crystal  case  theory  remark  Zn 2p3/2 BE (vs. E_vac of the adsorbate-free surface, one-point calibration to experiment) [eV]
wurtzite ZnO(10-10) bearing 11.9 F per nm² after fluorination  surface Zn atom (bonded to F, and to C of the adsorbate; 0.4 Å above the adsorbate-free surface's top heavy atom) beside reacted GaMe3 (split into C2H6Ga (on F and O) and CH3 (on Zn)), at a coverage of 0.75/nm²  PBEsol ΔSCF on r2SCAN+rVV10 geometries  its lab check passed, but had no case like this; the surface is metastable, as it has a lower form; its calibration, in a metal, may not carry over; other products may be lower  1029.04
hydroxylated monoclinic ZrO2(-111), with 2.3 terminal OH, 2.3 bridging OH and 2.3 H2O per nm²  Zn atom (in C2H5Zn; bonded to C, and to 3 O of the surface) of the adsorbed product of the step O-H* + ZnEt2 → O-ZnEt* + C2H6, coverage 0.75 per nm²  PBEsol ΔSCF on r2SCAN+rVV10 geometries  its lab check passed, but had no case like this; its calibration, in a metal, may not carry over; the product may have lower forms  1026.07